Calculated properties

The band of the O-H stretch of weakly hydrogen-bonded OH bonded to Si (the lower in wavenumber of 2 such; 4 modes per cell) at the reacting site after the step O-MoOCl3* + NH3 → O-MoOCl2(NH2)* + HCl (earlier: MoOCl4 binds at O-H and loses Cl as HCl) on α-cristobalite SiO₂(101) surface with 4.9 single silanol groups per nm² (cell area 1.6 nm²) was studied in DFT-PBEsol (remark: the product may have lower forms), where its mean length of the stretching bonds equals 0.984 Å.